First-principles data

crystal & symmetry & method & remark & result \\
\hline
ThSe4Br6 & P-1 & r²SCAN+rVV10 & - & calculated min. direct gap 1.17 eV; calculated band gap including spin-orbit coupling 1.06 eV \\
V2GaS4 & Imm2, #44 & HSE06 & - & calculated min. direct gap 0.86 eV \\
WMgEuSrO6 & F-43m, #216 & r²SCAN & - & calculated min. direct gap 0.39 eV; calculated band gap including spin-orbit coupling 0.11 eV \\
CaRbBr2Cl & P4/mbm, #127 & HSE06 & - & calculated min. direct gap 5.93 eV; calculated band gap including spin-orbit coupling 5.77 eV; calculated min. direct gap (incl. SOC) 5.77 eV \\
Sc2TmK3O6 & C2/m, #12 & r²SCAN & 4f levels left out & calculated min. direct gap 4.46 eV \\
Rb2SmHoTe4 & P2/m & HSE06 & 4f levels left out & calculated min. direct gap 1.90 eV \\
NiZn2PoO6 & C2/c, #15 & HSE06 & - & calculated min. direct gap 0.68 eV \\
PuCd3O6 & P-1, #2 & r²SCAN+U & - & calculated min. direct gap 1.37 eV; calculated band gap including spin-orbit coupling 1.28 eV \\